Computed values

optB88-vdW//rev-vdW-DF2 gives CHC(O)CC(C)O(a) → CC(O)CC(C)O(a) + H(a) on the Mo(321) facet (remark: the same calculation in rev-vdW-DF2 missed its lab check) a barrier height from the adsorbed reactant to the transition state of 1.01 eV. transition-state theory on PBE0-D3(BJ) on r2SCAN+rVV10 geometries predicts that one Kr atom in ZrO2 (amorphous) (remark: not checked against measurements; a learned potential made the glass; may be too low, as a cell with no path isn't counted; uncertain by an order of magnitude or more; a real film may be far more permeable; in some cells a lower path may be missing, or one of the path's saddles is unconfirmed, so the barrier may be too low) has a dilute-gas permeability at 25 °C (log10 of the value in mol/(m s Pa), median of 4 cells) of -115.4, a dilute-gas permeability at 200 °C (log10 of the value in mol/(m s Pa), median of 4 cells) of -78.2 and a dilute-gas permeability at 400 °C (log10 of the value in mol/(m s Pa), median of 4 cells) of -59.3. r2SCAN+rVV10//rev-vdW-DF2 predicts that the elementary step CHOH* → CH* + OH* on the Ru/Si-terminated (110) surface of RuSi in the CsCl structure type (remark: not checked against measurements) has a reaction energy relative to isolated adsorbed species, without coadsorbate interactions of -0.54 eV. ωB97M-V//ωB97X-D3(BJ) gives the gas-phase dissociation GaH(OH2)⁻ (in loosely held pieces) → GaH⁻ + H2O (remark: not checked against measurements) a ΔE of dissociation at 0 K of 0.42 eV.